DFT-PBE gives a V_Mg⁰ center in scandium magnesium oxide (Sc₂MgO₄) (Fd3̄m) (28-atom supercell, referenced to the pure elements) (remark: doubtful: it includes the strain energy of another functional's geometry) an E_form of 8.93 eV.
DFT-PBEsol predicts that a Siᵢ⁰ center in cobalt nickel silicide (Co₃NiSi₈) (I4/mmm) (24-atom supercell, referenced to the pure elements) has an E_form of 3.01 eV.